Within rVV10, a neutral vacant Ta site (6-fold site) in Zr2Ta4C5Si [Pm] (24-atom supercell, referenced to the pure elements) (remark: doubtful: it includes the strain energy of another functional's geometry) is found to have a formation energy of 4.36 eV.
A neutral vacant In site (8-fold site) in Y3In4 [R-3] (28-atom supercell, Y-rich conditions) was studied in MACE-MPA-0 (machine-learned potential), where its formation energy equals 0.24 eV.
A neutral vacant Pd site (next to 3 Au and 9 Pd) in ZrPd6Au2 [C2/m] (36-atom supercell, referenced to the pure elements) was studied in PET-MAD-S 1.6 (machine-learned potential), where its formation energy equals 1.30 eV.
A neutral Al vacancy in Ti2Co3Al [P4/mmm] (24-atom cell, from the pure elements) was studied in PBEsol, where its formation energy equals 2.97 eV.
A neutral vacant Se site (site 3 of 4) in ordered Sn0.5Ge0.5Se2 [Pc] (36-atom supercell, referenced to the pure elements) was studied in r2SCAN, where its formation energy equals 1.28 eV.
Within r2SCAN, a neutral vacant Ti site in TiRh2Pd [P4/mmm] (32-atom supercell, referenced to the pure elements) is found to have a formation energy of 4.43 eV.
Within PBEsol, a neutral Ga vacancy (site 2 of 2) in MgGa2SnN4 [Pm] (32-atom cell, from the pure elements) is found to have a formation energy of 7.36 eV.
Within r2SCAN, a neutral Ag-on-Rb antisite in RbKAgP [Amm2] (32-atom cell, from the pure elements) is found to have a formation energy of 1.35 eV.